Computed values

Calculations on the Al_Zn-O_i associate in IGZO (P2/m, #10) (Ga and Zn ordered in rows, charge +1, on the O site with 2 Ga at 1.89 to 1.90 Å and 2 Zn at 1.99 to 2.34 Å, atom: Ga with 4 O at 1.83 to 1.87 Å, 1.9 Å from the defect) with r2SCAN ΔSCF (remark: such values missed their lab check, which had only other elements) yield a binding-energy shift of the Ga 2p photoemission peak from its position in the defect-free material of 0.64 eV, an initial-state term of ΔEB(Ga 2p) (defective minus perfect crystal) of 0.66 eV and a final-state relaxation contribution to the Ga 2p BE shift from the perfect-lattice value of -0.02 eV.